DFT results

At the r2SCAN level, Ir$_{2}$AsPO$_{8}$ (Imm2) shows a magnetization M of 0.00 Bohr magnetons per atom.

As measured, CoPd3 (phase not stated) has a saturation moment per atom of 0.84 μB. According to PBEsol, L12-ordered CoPd$_{3}$ has a magnetization M of 0.79 Bohr magnetons per atom.

At the PBEsol level, DyMn$_{2}$GeSi (I4mm) (at the lattice parameters of LaMn$_{2}$GeSi) shows a magnetization M of 1.73 Bohr magnetons per atom.

At the PBEsol level, ordered Mo$_{0.5}$W$_{0.5}$Fe$_{4}$ (Cmmm) (remark: doubtful: it relaxed to a cell whose proportions differ from the given one's by over 8%) shows a magnetization M of 1.69 Bohr magnetons per atom.

At the PBEsol level, K$_{2}$FeGeTe$_{4}$ (I$\bar{4}$2m) (uniaxially strained by -1% along [001]) shows a magnetization M of 0.50 Bohr magnetons per atom.

According to HSE06, NbRu$_{2}$Mn (Fm$\bar{3}$m) has a magnetization M of 1.10 Bohr magnetons per atom.

According to PBEsol, Nd$_{2}$Ni$_{2}$Ga (Immm) has a magnetization M of 1.37 Bohr magnetons per atom.

According to PBEsol+SOC, PtNi$_{5}$ (P$\bar{6}$m2) has a magnetization M of 0.60 Bohr magnetons per atom.

According to PBEsol, CrFeCoGaC (Pmmm) has a magnetization M of 0.53 Bohr magnetons per atom.

According to WC, SrPbFeNbO$_{6}$ (F$\bar{4}$3m) (remark: not the ground state; doubtful: the run may have ended in a false, metastable or unconverged electronic or spin state) has a magnetization M of 0.14 Bohr magnetons per atom.

At the LDA level, corundum-type divanadium trioxide shows a magnetization M of 0.49 Bohr magnetons per atom.

According to EV93, Na$_{2}$Fe$_{2}$OTe$_{2}$ (I4/mmm) (at the lattice parameters of Na$_{2}$Fe$_{2}$OSe$_{2}$) has a magnetization M of 1.09 Bohr magnetons per atom.

According to r2SCAN, CrAu4 (C2/m) has a magnetization M of 0.00 Bohr magnetons per atom.

According to N12, FePdPt$_{2}$ (P4/mmm) (uniaxially strained by +0.75% along [110]) has a magnetization M of 1.05 Bohr magnetons per atom.

At the PBEsol+SOC level, Fe2Co (I4/mmm) (at 16 GPa) shows a magnetization M of 2.28 Bohr magnetons per atom.

At the PBEsol level, CsScMnCl$_{6}$ (P312) shows a magnetization M of 0.56 Bohr magnetons per atom.